* Sb2S3, two-dimensional structure: r2SCAN cell parameter a 3.808 angstrom, unit-cell parameter b 11.36 angstrom, average nearest-neighbour interatomic distance 2.487 angstrom, geometric thickness (center to center of the outermost atoms) 4.777 angstrom, shortest bond length from S to its first coordination sphere 2.425 angstrom, distance from sulfur to the furthest atom in its first coordination sphere 2.658 angstrom
* SnGe12Si in R3m, No. 160: r2SCAN cell parameter a 4.049 angstrom, lattice parameter c 69.42 angstrom, D_calc 5.148 g/cm^3, average nearest-neighbour interatomic distance 2.457 angstrom
* Ti4NbCo5 in P4/mmm, No. 123, pressure: 16 GPa: PBEsol cell parameter a 2.815 angstrom, lattice parameter c 15.04 angstrom, D_calc 8.065 g/cm^3, average nearest-neighbour interatomic distance 2.461 angstrom, shortest bond length from Ti to its first coordination sphere 2.400 angstrom, distance from titanium to the furthest atom in its first coordination sphere 2.949 angstrom
* YRuIr in Imma, No. 74: r2SCAN cell parameter a 5.161 angstrom, unit-cell parameter b 5.410 angstrom, lattice parameter c 7.643 angstrom, D_calc 11.89 g/cm^3, average nearest-neighbour interatomic distance 2.771 angstrom
* CuO2F in C2221: r2SCAN+D3(BJ) (remark: doubtful) cell parameter a 5.690 angstrom
* Ba3ZnSe4 in R-3c, No. 167, uniaxial strain ε = +1.6% along [0001]: r2SCAN cell parameter a 9.566 angstrom, lattice parameter c 20.04 angstrom, D_calc 4.978 g/cm^3, average nearest-neighbour interatomic distance 2.855 angstrom, shortest bond length from Ba to its first coordination sphere 3.351 angstrom, distance from barium to the furthest atom in its first coordination sphere 3.424 angstrom
* ZrPd2NiSi4 in Pm, No. 6, under biaxial strain of +0.75% in the (100) plane: r2SCAN cell parameter a 5.597 angstrom, unit-cell parameter b 3.734 angstrom, lattice parameter c 5.847 angstrom, D_calc 6.593 g/cm^3, average nearest-neighbour interatomic distance 2.403 angstrom, shortest bond length from Zr to its first coordination sphere 2.670 angstrom
* Pb2Mg6Se4Te3S in Fmm2, No. 42: HSE06 cell parameter a 8.754 angstrom, unit-cell parameter b 8.878 angstrom, lattice parameter c 25.78 angstrom, D_calc 4.280 g/cm^3, average nearest-neighbour interatomic distance 2.647 angstrom, shortest bond length from Te to its first coordination sphere 2.762 angstrom
* FePd2Ni5 in I4/mmm, at 1.5 GPa: PBEsol cell parameter a 3.636 angstrom, lattice parameter c 13.96 angstrom, D_calc 10.11 g/cm^3, average nearest-neighbour interatomic distance 2.467 angstrom
* Hf3Fe2Ni in P4/mmm, No. 123: r2SCAN cell parameter a 3.114 angstrom, lattice parameter c 9.542 angstrom, D_calc 12.67 g/cm^3, average nearest-neighbour interatomic distance 2.710 angstrom
* Co3GaAl2 in P4/mmm, No. 123: r2SCAN cell parameter a 2.831 angstrom, lattice parameter c 8.473 angstrom, D_calc 7.350 g/cm^3, average nearest-neighbour interatomic distance 2.448 angstrom
* ZrNbVN3 in Imm2, No. 44: PBEsol cell parameter a 3.063 angstrom, unit-cell parameter b 4.376 angstrom, lattice parameter c 9.266 angstrom, D_calc 7.410 g/cm^3, average nearest-neighbour interatomic distance 2.129 angstrom, shortest bond length from N to its first coordination sphere 2.071 angstrom
* HfSTe in R-3m, at 6 GPa: r2SCAN+rVV10 cell parameter a 3.682 angstrom, lattice parameter c 36.05 angstrom, D_calc 7.958 g/cm^3, average nearest-neighbour interatomic distance 2.614 angstrom, shortest bond length from Hf to its first coordination sphere 2.498 angstrom, distance from hafnium to the furthest atom in its first coordination sphere 2.498 angstrom
* SnGe11 in C222, No. 21: r2SCAN cell parameter a 5.754 angstrom, unit-cell parameter b 17.25 angstrom, lattice parameter c 5.753 angstrom, D_calc 5.337 g/cm^3, average nearest-neighbour interatomic distance 2.476 angstrom, shortest bond length from Ge to its first coordination sphere 2.460 angstrom
* BaMoSe3 in Pm-3m, No. 221: PBEsol cell parameter a 4.979 angstrom, D_calc 6.325 g/cm^3, average nearest-neighbour interatomic distance 2.696 angstrom
* C31H19N3 in Cc, No. 9, under biaxial strain of -1.5% in the (001) plane: rVV10 cell parameter a 16.31 angstrom, unit-cell parameter b 13.83 angstrom, lattice parameter c 9.314 angstrom, D_calc 1.374 g/cm^3, average nearest-neighbour interatomic distance 1.169 angstrom, shortest bond length from N to its first coordination sphere 1.166 angstrom
* Ti4CoNiAl5 in Pm, No. 6: r2SCAN cell parameter a 6.798 angstrom, unit-cell parameter b 2.969 angstrom, lattice parameter c 8.359 angstrom, D_calc 4.383 g/cm^3, average nearest-neighbour interatomic distance 2.506 angstrom, β (conventional cell) 94.39 °
* Hf3PbO in Cmcm, No. 63: r2SCAN cell parameter a 3.264 angstrom, unit-cell parameter b 11.61 angstrom, lattice parameter c 9.531 angstrom, D_calc 13.95 g/cm^3, average nearest-neighbour interatomic distance 2.404 angstrom, shortest bond length from Hf to its first coordination sphere 2.210 angstrom
* HfZr2TiN2 in Amm2: r2SCAN cell parameter a 3.222 angstrom, unit-cell parameter b 7.677 angstrom, lattice parameter c 7.268 angstrom, D_calc 8.070 g/cm^3, average nearest-neighbour interatomic distance 2.183 angstrom
* Cu2HgSiSeS2Te in Cm, No. 8, uniaxial strain ε = +2% along [001]: HSE06 cell parameter a 8.169 angstrom, unit-cell parameter b 7.989 angstrom, lattice parameter c 6.889 angstrom, D_calc 5.747 g/cm^3, average nearest-neighbour interatomic distance 2.322 angstrom, shortest bond length from S to its first coordination sphere 2.152 angstrom
* MnIrCoAl in P4/nmm, No. 129, uniaxial strain ε = +2.4% along [001]: PBEsol cell parameter a 4.107 angstrom, lattice parameter c 5.958 angstrom, D_calc 11.01 g/cm^3, average nearest-neighbour interatomic distance 2.524 angstrom, shortest bond length from Al to its first coordination sphere 2.542 angstrom, distance from aluminum to the furthest atom in its first coordination sphere 2.563 angstrom
* Pb2CaB6O12 in R-3, No. 148, under biaxial strain of -0.75% in the (0001) plane: r2SCAN+rVV10 cell parameter a 7.002 angstrom, lattice parameter c 17.07 angstrom, D_calc 4.891 g/cm^3, average nearest-neighbour interatomic distance 1.510 angstrom, shortest bond length from B to its first coordination sphere 1.330 angstrom, distance from boron to the furthest atom in its first coordination sphere 1.399 angstrom
* BaRu2Ga5 in Immm, No. 71, under biaxial strain of -0.5% in the (001) plane: r2SCAN cell parameter a 4.272 angstrom, unit-cell parameter b 7.082 angstrom, lattice parameter c 10.99 angstrom, D_calc 6.869 g/cm^3, average nearest-neighbour interatomic distance 2.567 angstrom, shortest bond length from Ga to its first coordination sphere 2.357 angstrom
* V3Fe4 in I4/mmm, No. 139, under biaxial strain of +1% in the (001) plane: PBEsol (remark: doubtful) cell parameter a 2.906 angstrom, lattice parameter c 19.46 angstrom, D_calc 7.604 g/cm^3, average nearest-neighbour interatomic distance 2.456 angstrom, shortest bond length from Fe to its first coordination sphere 2.450 angstrom, distance from iron to the furthest atom in its first coordination sphere 2.906 angstrom
* CaNi2Sb2O4Se2 in I4/mmm, No. 139, uniaxial strain ε = -1.2% along [110]: r2SCAN+rVV10 cell parameter a 3.714 angstrom, lattice parameter c 25.74 angstrom, D_calc 5.827 g/cm^3, average nearest-neighbour interatomic distance 2.191 angstrom, shortest bond length from O to its first coordination sphere 2.073 angstrom, distance from oxygen to the furthest atom in its first coordination sphere 2.073 angstrom
* TiSn2S2Te2Se2 in C2/m, No. 12, under biaxial strain of -1% in the (100) plane: r2SCAN+D3(BJ) cell parameter a 14.35 angstrom, unit-cell parameter b 3.664 angstrom, lattice parameter c 9.389 angstrom, D_calc 5.342 g/cm^3, average nearest-neighbour interatomic distance 2.612 angstrom, shortest bond length from Se to its first coordination sphere 2.584 angstrom
* VFe2Pd6 in Fmmm, No. 69, uniaxial strain ε = -3% along [001]: PBEsol (remark: doubtful) cell parameter a 3.882 angstrom, unit-cell parameter b 11.34 angstrom, lattice parameter c 11.15 angstrom, D_calc 10.84 g/cm^3, average nearest-neighbour interatomic distance 2.581 angstrom, shortest bond length from Pd to its first coordination sphere 2.580 angstrom
* Hf2Mn3Ir in R-3m, No. 166, ferromagnetic alignment: PBEsol cell parameter a 4.820 angstrom, lattice parameter c 12.73 angstrom, D_calc 13.89 g/cm^3, average nearest-neighbour interatomic distance 2.576 angstrom
* FeB in P-6m2, No. 187, uniaxial strain ε = +1.5% along [1-100]: r2SCAN cell parameter a 2.659 angstrom, lattice parameter c 2.664 angstrom, D_calc 6.847 g/cm^3, average nearest-neighbour interatomic distance 2.025 angstrom, shortest bond length from B to its first coordination sphere 2.025 angstrom, distance from boron to the furthest atom in its first coordination sphere 2.032 angstrom [observed: unstrained FeB (Pnma): density 6.75 g/cm³]
* Ta2Co3NiSi6 in R3m, No. 160, pressure: 3 GPa: r2SCAN cell parameter a 3.810 angstrom, lattice parameter c 38.94 angstrom, D_calc 7.797 g/cm^3, average nearest-neighbour interatomic distance 2.302 angstrom, shortest bond length from Ni to its first coordination sphere 2.330 angstrom, distance from nickel to the furthest atom in its first coordination sphere 2.341 angstrom
* Ti2Co5NiAl4 in I4/mmm, No. 139, uniaxial strain ε = +0.5% along [001]: r2SCAN cell parameter a 4.109 angstrom, lattice parameter c 16.98 angstrom, D_calc 6.456 g/cm^3, average nearest-neighbour interatomic distance 2.484 angstrom, shortest bond length from Ti to its first coordination sphere 2.485 angstrom, distance from titanium to the furthest atom in its first coordination sphere 2.506 angstrom
* PbTiAs2O8 in C2/m, No. 12, under biaxial strain of +4.5% in the (010) plane: HSE06 cell parameter a 8.743 angstrom, unit-cell parameter b 5.350 angstrom, lattice parameter c 7.838 angstrom, D_calc 4.831 g/cm^3, average nearest-neighbour interatomic distance 1.784 angstrom, shortest bond length from O to its first coordination sphere 1.665 angstrom